First-principles data

SiO₂ (amorphous, surface OH: 4.1 nm⁻²), band of the torsion of OH bonded to Si (mixed with the motion of the slab's own bonds; skeletal bend at Si bonded to four O; the lower in wavenumber of 2 such; one mode per cell) at the reacting site after the step O-H* + Hf(NEtMe)4 → O-Hf(NEtMe)3* + HNEtMe, cell covering 1.5 square nanometres by r2SCAN+rVV10 (remark: one small patch, and a learned potential made the glass; the product may have lower forms; less sure, as it couples to atoms that were held) => assigned motion's contribution to the vibrational band 47 %